When a neutral S vacancy (site 5 of 7) in TaSn3S7Se [P3m1] (36-atom cell) is calculated with HSE06+D3(BJ), the average DOS within approximately ±0.4 eV of the Fermi level is 0.089 states/eV per atom. When substitutional sulfur on the tellurium site (S_Te) (site 5 of 6) in Mg₃CdZn₂Te₆ [P1] (sublattice concentration 1/24) is calculated with PBEsol, the calculated largest energy gap near the Fermi level is 1.476 eV and the calculated energy gap between occupied and unoccupied states is 1.476 eV. We ran PBEsol on LuPtSn [P-62m] and found that its cell volume per atom is 20.4 Å^3/atom. When Cu₃Al₂InSe₆ [C2] is calculated with r2SCAN+D3(BJ), the CBM effective mass is 0.21 m₀. When WRuCuNi [Pmmm] is calculated with RPA@r2SCAN, the WRuNi₂–WRuCu₂ mixing energy (P4/mmm endmembers as reference) is 11.81 meV per atom. We ran N12 on AuSi₇C₈ [P1] (intermediate pair configuration) and found that its calculated largest energy gap near the Fermi level is 1.592 eV and its calculated energy gap between occupied and unoccupied states is 0.000 eV. We ran HISS+SOC on the TlCuZrSe₃(110) surface [Cmcm] (film thickness 11.0 Å) and found that its calculated Eg^dir is 1.866 eV. We ran HSE06 on substitutional barium on the strontium site (Ba_Sr) (site 2 of 2) in Sr₃Cu₄As₄ [P3̄m1] (sublattice concentration 1/9) and found that its substitutional energy is 0.16 eV. We ran r2SCAN+D3(BJ) on a neutral native fluorine interstitial (Fᵢ) in BiSF [Pnma] (24 atoms per supercell, pure elements as reference) and found that its defect formation enthalpy ΔHf is -0.49 eV. When CaAg₂SiS₄ [I222] is calculated with mBJ, the hole eff. mass (directional harmonic avg.) is 0.481 m₀ and the median of the optical transition energies is 6.863 eV. When a neutral Al-on-Mg antisite in Mg3Y3PtCuAl [P3] (27-atom cell) is calculated with optB88-vdW, the average DOS within approximately ±0.4 eV of the Fermi level is 0.648 states/eV per atom. When substitutional copper on the ruthenium site (Cu_Ru) in Nb₄VRu [P4/mmm] (sublattice concentration 1/4) is calculated with SOGGA, the average DOS within approximately ±0.4 eV of the Fermi level is 1.005 states/eV per atom.